Calculated properties

## ZrN in Fm-3m
RPBE on rescaled r²SCAN geometries results
remark: not checked against measurements
area-normalized bulk ballistic conductance G_bal/A along [001] at 300 K: 1.03 ×10¹⁵ S/m²

## TaN in P-6m2
DFT (r2SCAN) results
remark: not checked against measurements
area-normalized bulk ballistic conductance G_bal/A along [11-20] at 300 K: 0.0358 ×10¹⁵ S/m²

## TaP in I41md
PBEsol on rescaled r²SCAN geometries results
remark: not checked against measurements
area-normalized bulk ballistic conductance G_bal/A along [010] at 300 K: 0.0510 ×10¹⁵ S/m²

## RhSi in P213
PBEsol on rescaled r²SCAN geometries results
remark: not checked against measurements
area-normalized bulk ballistic conductance G_bal/A along [111] at 300 K: 0.103 ×10¹⁵ S/m²

## Co in P6_3/mmc
RPBE on rescaled PBEsol geometries results
remark: not checked against measurements
area-normalized bulk ballistic conductance G_bal/A along [0001] at 300 K: 1.34 ×10¹⁵ S/m²

## Rh in Fm-3m
PBEsol on rescaled r²SCAN geometries results
remark: not checked against measurements
area-normalized bulk ballistic conductance G_bal/A along [110] at 300 K: 2.33 ×10¹⁵ S/m²

## Ag in Fm-3m
PBEsol on rescaled r²SCAN geometries results
remark: not checked against measurements
area-normalized bulk ballistic conductance G_bal/A along [110] at 300 K: 0.925 ×10¹⁵ S/m²